DFT results

[PET-MAD-S 1.6 (machine-learned potential)] ordered Zn0.25Cd0.75Se0.25Te0.75 [Amm2, #38] (remark: without LO-TO splitting): highest phonon wavenumber at q = 0 (without LO–TO splitting) = 178 cm-1
[r2SCAN] BaCu2Se2 [Pnma, #62], -1.2% biaxial strain parallel to (001): reciprocal of the direction-averaged inverse hole effective mass = 0.442 mₑ, strain energy = 2.629 meV/atom, ⟨σ_∥⟩ (tension positive) = -1.657 GPa
[PBEsol] CoPd3 [Cmmm, #65]: DOS within ~0.2 eV of E_F = 1.367 states/eV per atom, average Fermi velocity = 2.591 10⁵ m/s, spin polarization P close to the Fermi level = -66.94 %, G_VRH = 80.85 GPa, Young's modulus E in the Hill approximation = 214.5 GPa, largest local magnetic moment (spin contribution) = 2.092 μB [experiment: CoPd3 (phase not stated): ordered moment 2 μB (for Co, neutron diffraction)]
[PET-OMat-S (machine-learned potential)] PbSn2Cd2Te5 [I4mm, #107]: volume = 31.8 Å3/atom
[LDA] PbMg2ZnTe4 [Pmm2, #25], with the lattice vectors of HgMg2ZnTe4: calculated bandgap = 0.77 eV
[PBEsol+DMFT] La2Cu2O5 [Pbam]: largest screened d-shell local moment in the paramagnetic phase = 0.781 μB, largest instantaneous d-electron local moment = 0.921 μB
[r2SCAN+D3(BJ)] Ca2Cu6P5 [I4/mmm, #139], -1.6% biaxial strain parallel to (001): DOS within ~0.4 eV of E_F = 0.189 states/eV per atom
[PBEsol+DMFT] RuS2 [P42/mnm, #136]: largest screened d-shell local moment in the paramagnetic phase = 0.066 μB, largest instantaneous d-electron local moment = 1.472 μB, mass enhancement m*/m = 1.081
[PBEsol] Ti4InSiN2 [P-6m2, #187]: volume = 13.0 Å3/atom
[r2SCAN] cubic perovskite LiTaO3: bulk modulus = 214 GPa [experiment: LiTaO3 (R3c): bulk modulus 124.6 GPa (single crystal, 298 K, constant E, Reuss value from measured single-crystal elastic constants)]
[HLE17] Al5P2As3 [I-4m2]: calculated lowest direct bandgap = 2.635 eV
[HSE06] ordered CdSn0.5Ge0.5As2 [C2, #5]: calculated bandgap = 0.35 eV
[r2SCAN+rVV10] Ge2Se3 [R-3, #148] (remark: doubtful: it includes the strain energy of another functional's geometry): formation energy from the elements = -0.07 eV per atom
[SevenNet-l3i5 (machine-learned potential)] Mo2Co5Ni [Amm2, #38]: bulk modulus = 245 GPa
[r2SCAN] La6InGe2 [P-62m, #189]: volume = 31.0 Å3/atom
[r2SCAN] MnCoPd2Ni8 [P-1, #2], +2.4% biaxial strain parallel to (001): volume = 12.0 Å3/atom
[PET-OMat-S (machine-learned potential)] Mn2Fe9Co [P-6m2]: G_VRH = 127.7 GPa, Young's modulus E in the Hill approximation = 306.8 GPa, stiffness matrix element C11 = 363.4 GPa, stiffness matrix element C12 = 96.56 GPa, stiffness matrix element C13 = 61.67 GPa, stiffness matrix element C33 = 375.4 GPa
[SCAN] BaHfSb2O8 [P-3m1]: volume = 17.6 Å3/atom
[HSE06] ordered LaCuAl0.5Ga2.5 [Amm2, #38]: calculated bandgap = 0.00 eV
[PBEsol] Y2RuZnC [P4/mmm, #123], +1% biaxial strain parallel to (100): volume = 18.8 Å3/atom
[MACE-MPA-0 (machine-learned potential)] ordered Li0.5Na0.5IrO3 [R3, #146]: volume = 10.7 Å3/atom
[TM] CrAu3 [Pm-3m, #221], +2% biaxial strain parallel to (001): DOS within ~0.2 eV of E_F = 0.439 states/eV per atom, average Fermi velocity = 5.265 10⁵ m/s, spin polarization P close to the Fermi level = 2.42 %, largest local magnetic moment (spin contribution) = 3.789 μB
[r2SCAN] IrCo4Ni3 [C2/m, #12]: DOS within ~0.2 eV of E_F = 1.040 states/eV per atom, spin polarization P close to the Fermi level = -67.38 %, largest local magnetic moment (spin contribution) = 1.980 μB
[HSE06] Ti2Pt2InSb [I-42d, #122], -1.2% biaxial strain parallel to (001): volume = 19.3 Å3/atom